Simulation summary

ordered TaTe₁.₅Se₀.₅ (P6̄m2, No. 187); r2SCAN+rVV10; mean Bader charge (Ta) 1.38 e; mean Bader charge (Te) -0.63 e; mean Bader charge (Se) -0.87 e